Simulation summary

r2SCAN, from the optical spectrum run on Zr2S3 (C2/m) finished: free-carrier plasma energy = 3.91 eV